Simulation summary

r2SCAN gives hexagonal SrPd<sub>2</sub>Zn<sub>3</sub> (#191) a shear modulus of elasticity of 35.9 GPa and an E-modulus of 94.9 GPa. derived from diffusion Monte Carlo on cohesion (with LDA's fixed nodes) and from the RPA on formation and cohesion (on r²SCAN's orbitals) predicts that monoclinic AlPO<sub>4</sub> (#4) has an amount by which the random phase approximation underestimates the cohesive energy of 0.31 eV per atom. r²SCAN+rVV10 predicts that monoclinic Cu<sub>2</sub>HgGeSe<sub>2</sub>S<sub>2</sub> (#5) has a magnetic moment of 0.00 μ_B/atom. r²SCAN+U gives triclinic Na<sub>2</sub>Ni<sub>7</sub>O<sub>14</sub> (#2) a ΔE<sub>f</sub> of -0.98 eV per atom.